With HSE06, we obtain for Cd₄AtI₇ (#8) a computed E_gap of 2.9 eV.